Computed values

r2SCAN predicts that O15Rh5Sr6 (R32) has a mass density of 6.03 g/cc, a decomposition energy ΔE_d (compound minus competing phases) of -11 meV atom⁻¹ and a cohesive energy per atom of 5.08 eV atom⁻¹.

r2SCAN predicts that scheelite-type strontium molybdate has a mass density of 4.69 g/cc, a decomposition energy ΔE_d (compound minus competing phases) of -256 meV atom⁻¹ and a cohesive energy per atom of 5.90 eV atom⁻¹. Experimentally, it has a density of 4.701 g/cm³ (tetragonal, 298 K).

r2SCAN predicts that AuMg3 (P63/mmc) has a mass density of 5.60 g/cc, a decomposition energy ΔE_d (compound minus competing phases) of 19 meV atom⁻¹, a cohesive energy per atom of 2.55 eV atom⁻¹ and a density of states at the Fermi level of 0.27 per eV per atom.

r2SCAN predicts that AuSc6Zn5 (Cmmm) has a mass density of 5.90 g/cc, a decomposition energy ΔE_d (compound minus competing phases) of 0 meV atom⁻¹, a cohesive energy per atom of 3.40 eV atom⁻¹ and a density of states at the Fermi level of 0.67 per eV per atom.